Computed values

r²SCAN predicts that Na$_3$Tl(NO$_3$)$_4$ (space group R32, #155) has an electron density-of-states effective mass of 11 m_0, a N$_c$ at 300 K of 8.9e+20 cm^-3, a ΔE to next CB of 0.00 eV, a hole effective mass of 15 m_0, a hole density-of-states effective mass of 12 m_0 and an effective density of states in the valence band at 300 K of 1e+21 cm^-3.

HSE06 predicts that Mg$_{30}$NiAlO$_{32}$ (space group P4/mmm, #123) has a largest magnitude of the magnetisation integrated over one Ni-centred atomic sphere of 0.94 Bohr magnetons.